Calculated properties

crystal; space group; method; result
Cu2BeO3; I-4m2; r²SCAN; E_hull (compound itself excluded from the hull) 35 meV atom⁻¹
Na₂Pd₃Pb₄; No. 166; r²SCAN; "E_hull (compound itself excluded from the hull) 19 meV atom⁻¹; cohesive energy (E_coh) 3.12 eV/atom; density of states at the Fermi energy 0.44 per eV per atom"
La₂VReO₆; No. 14; r²SCAN; E_hull (compound itself excluded from the hull) 169 meV atom⁻¹
Cs₄TiTe₄; No. 114; GGA-PBE; E_hull (compound itself excluded from the hull) -9 meV atom⁻¹
TlFeS₂; No. 122; r²SCAN; E_hull (compound itself excluded from the hull) 43 meV atom⁻¹
PaO₂I; No. 164; r2SCAN+rVV10; E_hull (compound itself excluded from the hull) -54 meV atom⁻¹
Li₂AgB₂; No. 166; r²SCAN; "E_hull (compound itself excluded from the hull) 51 meV atom⁻¹; density of states at the Fermi energy 0.18 per eV per atom"
calcium borohydride; No. 5; r²SCAN; E_hull (compound itself excluded from the hull) 24 meV atom⁻¹
Cs₄SnF₆; No. 8; r2SCAN+rVV10; E_hull (compound itself excluded from the hull) 24 meV atom⁻¹
GaAl₂CrO₆; No. 146; r2SCAN+U; E_hull (compound itself excluded from the hull) 20 meV atom⁻¹
Ta₅As₃Te₄; No. 160; r2SCAN+rVV10; E_hull (compound itself excluded from the hull) 35 meV atom⁻¹
MoP₃S₂; No. 164; r2SCAN+rVV10; E_hull (compound itself excluded from the hull) 29 meV atom⁻¹
lead hydroxide; No. 43; r2SCAN+rVV10; E_hull (compound itself excluded from the hull) 37 meV atom⁻¹
LiCuO₂; No. 166; r²SCAN; E_hull (compound itself excluded from the hull) 20 meV atom⁻¹
Li₂Mg₅Ni₃O₁₀; No. 2; r²SCAN; "E_hull (compound itself excluded from the hull) 32 meV atom⁻¹; cohesive energy (E_coh) 4.91 eV/atom"
HfIrGe; P-62m; r²SCAN; E_hull (compound itself excluded from the hull) 10 meV atom⁻¹
TiO2; Pbcn; r²SCAN; E_hull (compound itself excluded from the hull) 16 meV atom⁻¹
BeZrN2; Pnma; r²SCAN; E_hull (compound itself excluded from the hull) 43 meV atom⁻¹
Na6Mn5Te8; C2; r²SCAN; E_hull (compound itself excluded from the hull) 24 meV atom⁻¹
Ra₃(O₂)F₄; No. 14; r2SCAN+rVV10; E_hull (compound itself excluded from the hull) 34 meV atom⁻¹
cubic rhenium trioxide; -; r²SCAN; E_hull (compound itself excluded from the hull) -121 meV atom⁻¹
KHP₂O₆; No. 1; r²SCAN; E_hull (compound itself excluded from the hull) -26 meV atom⁻¹
As4O4Cl12; P-1; r2SCAN+D4; E_hull (compound itself excluded from the hull) 10 meV atom⁻¹
Pt₃Sn₄; No. 194; r²SCAN; E_hull (compound itself excluded from the hull) 46 meV atom⁻¹